Simulation summary

Crystal; Symmetry; Case; Functional; Volume [Å3/atom]
NaLaZr2O6; Pmm2; at 6 GPa; DFT-PBE; 14